Simulation summary

Formula	System	Method	Remark	Interatomic distance from the attacked Ga center to the leaving-group O [angstrom]	r(Ga_attacked–N_molecule) [angstrom]	N(molecule)–H(transferred) distance [angstrom]	d(O_leaving–H_transferred) [angstrom]
amorphous phase of InGaZnO4	reaction Ga-O + NH3 → Ga-NH2 + H-O of one molecule with one Ga-O bond, at one 2 Å bond picked for a low transition state, with the attacked Ga bonded to 5 O, and the leaving O to 2 Ga and 2 In at angles of 93°, 100° and 121° to the bond, with the molecule beside it, before it reacts	r2SCAN+rVV10	a learned potential made the glass; other bonds change too	2.06	3.01	1.03	2.45
amorphous phase of Ga2O3	reaction Ga-O + NH3 → Ga-NH2 + H-O of one molecule with one Ga-O bond, at one 1.79 Å bond picked for a low transition state and for a low product, with the attacked Ga bonded to 4 O, and the leaving O to 2 Ga at an angle of 103° to the bond, in the product	r2SCAN+rVV10	a learned potential made the glass; other bonds change too; the attacked bond doesn't fully break	2.08	1.98	3.72	0.98